With transition-state theory on RPBE//r2SCAN+rVV10, we obtain for the reaction GaCl3(g) → GaCl2* + Cl* (dissociative adsorption; GaCl2 goes to the As atom and Cl to the Ga atom) at two bonded surface atoms (bare Ga and bare As) on bare GaAs(111)A(2×2) slab (surface cell area 1.66 nm²) (remark: r2SCAN+rVV10 missed its lab check on barriers) a log k (base 10, s⁻¹) referenced to the adsorbed state, T = 400 °C of 11.0, a log k (base 10, s⁻¹) referenced to the adsorbed state, T = 550 °C of 11.3 and a log k (base 10, s⁻¹) referenced to the adsorbed state, T = 700 °C of 11.5.

Calculations on the reaction Ga(CH3)2* → GaCH3* + CH3* (decomposition of an adsorbed fragment; the group's CH3 moves to a surface Ge atom that is three or more bonds from its site, and its Ga atom bonds to a surface Ge atom that is two bonds from its site) at the two atoms of one dimer (Ge-Ga(CH3)2 and Ge-CH3) on Ge(001)-(2×1), bare except at the reaction site (surface cell area 2.56 nm²) with transition-state theory on r2SCAN+rVV10 (remark: this method missed its lab check on barriers; may be too high, as neighbouring dimers tilt alike at a saddle) yield a log10(k/s⁻¹) at 300 °C of 7.9, a log10(k/s⁻¹) at 400 °C of 8.5 and a log10(k/s⁻¹) at 500 °C of 9.0.

Calculations on the reaction O-H* + O-GeCl3* → (O)2GeCl2* + HCl (later ligand exchange; following O-H* + GeCl4 → O-GeCl3* + HCl; the grafted Ge is bonded to one O of the surface) on amorphous SiO₂ with 4.1×10¹⁴ OH/cm² (surface cell area 1.45 nm²) with transition-state theory on rev-vdW-DF2//r2SCAN+rVV10 (remark: r2SCAN+rVV10 missed its lab check on barriers; a higher saddle may lie on the way; one patch of a glass that a learned potential made) yield a log10(k/s⁻¹) at 100 °C of -2.4, a log10(k/s⁻¹) at 200 °C of 0.7, a log10(k/s⁻¹) at 300 °C of 2.7 and a log10(k/s⁻¹) at 400 °C of 4.1.

Calculations on the reaction O-Sn(OMe)3* + H2O → O-Sn(OH)(OMe)2* + MeOH (co-reactant's ligand exchange; following O-H* + Sn(OMe)4 → O-Sn(OMe)3* + MeOH; the grafted Sn is bonded to one O and one OH of the surface) on hydroxylated rutile SnO2(110), with 4.7 terminal OH and 4.7 bridging OH per nm² (1.29 nm² surface cell) with transition-state theory on r2SCAN+rVV10 (remark: this method missed its lab check on barriers; a barrierless path may exist; a lower path may exist; sensitive to the slab's thickness; the products lie above the transition state; the starting surface has a lower form) yield a decadic logarithm of the unimolecular rate constant (s⁻¹) for reaction of the adsorbed complex at 100 °C of 9.6, a decadic logarithm of the unimolecular rate constant (s⁻¹) for reaction of the adsorbed complex at 200 °C of 10.4, a decadic logarithm of the unimolecular rate constant (s⁻¹) for reaction of the adsorbed complex at 300 °C of 10.9 and a decadic logarithm of the unimolecular rate constant (s⁻¹) for reaction of the adsorbed complex at 400 °C of 11.2.

With transition-state theory on HSE06-D3(BJ)//r2SCAN+rVV10, we obtain for the reaction GaCl2* → GaCl* + Cl* (decomposition of an adsorbed fragment; the group's Cl moves to a surface Al atom that is three or more bonds from its site, and its Ga atom bonds to a surface N atom that is two bonds from its site) at two bonded surface atoms (Al-H and N-GaCl2) on otherwise clean AlN(10-10) surface (1.23 nm² surface cell) (remark: r2SCAN+rVV10 missed its lab check on barriers; the surface rearranged as it relaxed) a log₁₀(k/s⁻¹) from the initial state at 1100 °C of 12.0, a log₁₀(k/s⁻¹) from the initial state at 1350 °C of 12.1 and a log₁₀(k/s⁻¹) from the initial state at 1600 °C of 12.1.

Calculations on the etch step *GaCl2 + Cl2(g) → *GaCl2-Cl + Cl (on 1 P), where Cl is shared with Ga (Cl2 splitting its Cl-Cl bond; once the site has reacted with 2 Cl2) on bare GaP(110) (1.25 nm² cell) with transition-state theory on RPBE//r2SCAN+rVV10 (remark: not checked against measurements; a barrierless path may exist; a higher saddle may lie on the way; a lower path may exist; the molecule first splits at other atoms; the saddle covers only a later part of the step) yield a log10 of the barrier-crossing rate constant in s⁻¹ from the path's initial state at 25 °C of 7.4, a log10 of the barrier-crossing rate constant in s⁻¹ from the path's initial state at 250 °C of 9.6 and a log10 of the barrier-crossing rate constant in s⁻¹ from the path's initial state at 600 °C of 10.8.

Calculations on the reaction O-H* + O-Zn(OH)* → (O)2Zn* + H2O (condensation; following O-H* + ZnMe2 → O-ZnMe* + CH4 and then O-ZnMe* + H2O → O-Zn(OH)* + CH4; the grafted Zn is bonded to one O and two OH of the surface) on hydroxylated α-phase Al₂O₃(0001) at 15.3 bridging OH per nm² (1.37 nm² surface cell) with transition-state theory on r2SCAN+rVV10 (remark: not checked against measurements; the products lie above the transition state) yield a log10 of the barrier-crossing rate constant (k in s⁻¹) at 100 °C of -1.3, a log10 of the barrier-crossing rate constant (k in s⁻¹) at 200 °C of 1.4, a log10 of the barrier-crossing rate constant (k in s⁻¹) at 300 °C of 3.2 and a log10 of the barrier-crossing rate constant (k in s⁻¹) at 400 °C of 4.4.

With transition-state theory on rev-vdW-DF2//r2SCAN+rVV10, we obtain for the etch step *RuCl2 + *Cl → RuCl3(g) (the Ru is an adatom, and takes Cl from the terrace) on RuAl(110) with 4.0 Cl per nm² on its terrace (1.00 nm² cell) (remark: not checked against measurements; its electronic state is in doubt; r2SCAN+rVV10's magnetism here may be an artefact; the products lie above the transition state) a log10(k/s⁻¹) for barrier crossing at 25 °C of -2.7, a log10(k/s⁻¹) for barrier crossing at 250 °C of 4.0 and a log10(k/s⁻¹) for barrier crossing at 600 °C of 7.5.